| formula | symmetry | method | remark | mixing energy relative to WReO6 and WCrO6 in the P4/mmm structure [meV/atom] |
|---|---|---|---|---|
| CrO12ReW2 | #139 | PBE | doubtful: the cell and its end members may not have kept one structure | -23.41 |